Computed values

cyclo[C(CH2CH3)(SiI3)CHCHCHCH]* dissociation to (EtCp)* and SiI3* over Si-terminated IrSi(011) (indexed with b < a < c) by rev-vdW-DF2 (remark: not checked against measurements) → ΔE_r (each adsorbed species calculated separately) -1.40 eV
otherwise H-terminated Si(110), reaction SnH3* → SnH* + H2(g) (elimination from an adsorbed fragment; the group's H leaves with one of its own H atoms) at two bonded surface atoms (Si-SnH3 and Si-H), lateral cell area of 1.25 nm² by ωB97M-V//r2SCAN+rVV10 (remark: not checked against measurements; the surface rearranged as it relaxed) → ΔE_rxn (separated products) 0.69 eV, reaction energy to the adsorbed products, before desorption 0.55 eV, ΔE_des of the gaseous product 0.15 eV
on Ir(111), the step Ir(CH3NC(CH3)NCH2)(a) → Ir(a) + CH3NC(CH3)NCH2(a) by RPBE//rev-vdW-DF2 (remark: this method puts whole depositions too far uphill) → ΔE_r (each adsorbed species calculated separately) 0.44 eV
elementary step C2H5* → CH3* + CH2* over silicon-terminated ZrSi2(021) indexed with c < a < b by RPBE//rev-vdW-DF2 (remark: not checked against measurements) → ΔE_r (each adsorbed species calculated separately) -0.01 eV
clean (100) surface of TiN, reaction Ru(PhEt)(Et-chd) → Ru(PhEt)* + Et-chd* (Ru(PhEt)(Et-chd) = (1-ethyl-1,4-cyclohexadiene)(ethylbenzene)ruthenium) at a full inhibitor layer of 3-hexyne (bound by hexyne → C6H9* + ½ H2; 2.8 per nm²), less one molecule per cell,, slab cell with a surface area of 1.78 nm² by optB88-vdW//r2SCAN+rVV10 (remark: not checked against measurements) → E(adsorbed products) − E(separated reactants) -1.53 eV
(101)-oriented α-cristobalite SiO2 with single ≡Si–OH groups at a surface concentration of 4.9 nm⁻², reaction O-H* + SiMe3(NMe2) → O-SiMe3* + HNMe2 (SiMe3(NMe2) = (dimethylamino)trimethylsilane), slab cell with a surface area of 1.63 nm² by HSE06-D3(BJ)//r2SCAN+rVV10 (remark: not checked against measurements) → E(adsorbed products) − E(separated reactants) -1.27 eV, ΔE, separated reactants → separated products -1.00 eV, gaseous product desorption energy 0.28 eV
CH3I* → CH3* + I* on Mo(321) by optB88-vdW//rev-vdW-DF2 (remark: not checked against measurements) → ΔE_r (each adsorbed species calculated separately) -2.34 eV
clean GaN (11-20), reaction Mg(C5H5)2(g) → MgC5H5* + C5H5* (dissociative adsorption; MgC5H5 goes to the Ga atom and C5H5 to the N atom) at two bonded surface atoms (bare Ga and bare N), lateral cell area of 1.14 nm² by r2SCAN+rVV10 (remark: not checked against measurements; one fragment hasn't reached its own site) → reaction energy relative to the separated reactants -1.30 eV
the reaction CH3C(CH)CHC(CH)CH3* + O* → CH3C(C)CHC(CH)CH3* + OH* on Ru(10-15) by optB88-vdW//rev-vdW-DF2 (remark: not checked against measurements) → ΔE_r (each adsorbed species calculated separately) -0.13 eV
Al(C2H5)3Cl(ads) → Al(C2H5)2Cl(ads) + C2H5(ads) on mixed-terminated (Al/Rh) RhAl(110) by optB88-vdW//rev-vdW-DF2 (remark: this method puts whole depositions too far uphill) → ΔE_r (each adsorbed species calculated separately) -0.68 eV
reaction NH2* + O* → NH* + OH* on the Co(0001) surface by RPBE//rev-vdW-DF2 (remark: not checked against measurements) → ΔE_r (each adsorbed species calculated separately) -0.05 eV
clean (111) surface of copper, reaction Ru(tmm)(CO)3 → Ru(CO)3* + tmm* (Ru(tmm)(CO)3 = tricarbonyl(trimethylenemethane)ruthenium) at a full inhibitor layer of aniline (bound by aniline → C6H6N* + ½ H2; 5.4 per nm²), less one molecule per cell,, slab cell with a surface area of 1.48 nm² by rev-vdW-DF2//r2SCAN+rVV10 (remark: not checked against measurements) → E(adsorbed products) − E(separated reactants) 1.71 eV
amorphous Al2O3 with 7.2 OH per nm², reaction Mo(CO)6 → Mo(CO)5* + CO at a full inhibitor layer of (dimethylamino)dimethyl(octyl)silane (bound by SiMe2(nOct)(NMe2) + H* → SiC10H23* + C2H7N; 2.7 per nm²), less one molecule per cell,, 1.11 nm² cell by HSE06-D3(BJ)//r2SCAN+rVV10 (remark: not checked against measurements; one patch of a glass that a learned potential made; the separated products may be too high; the slab has a lower form) → ΔE, separated reactants → separated products 0.90 eV
amorphous Si3N4, surface groups: 4.3 NH2/nm² + 4.3 NH/nm², reaction N-H* + MoCl5 → N-MoCl4* + HCl at a full inhibitor layer of acetylacetone (enol) (bound by Hacac + NH2* → C5H7O2* + NH3; 3.4 per nm²), less one molecule per cell,, slab cell with a surface area of 1.16 nm² by HSE06-D3(BJ)//r2SCAN+rVV10 (remark: not checked against measurements; its edge-sharing tetrahedra may be unusually reactive; one patch of a glass that a learned potential made; the slab has a lower form) → ΔE, separated reactants → separated products -0.70 eV
AlH(CH3)2* + TaCl5* -> AlH(CH3)2Cl* + TaCl4* on Al-terminated Al3Ta (110) by RPBE//rev-vdW-DF2 (remark: this method puts whole depositions too far uphill; the program warned about an electronic state) → ΔE_r (each adsorbed species calculated separately) -0.95 eV
elementary step Mo(NH3)Br2* → Mo(HBr)(NH2)Br* on β-Mo2N(001) with Mo/N termination by optB88-vdW//rev-vdW-DF2 (remark: this method puts whole depositions too far uphill) → ΔE_r (each adsorbed species calculated separately) 1.40 eV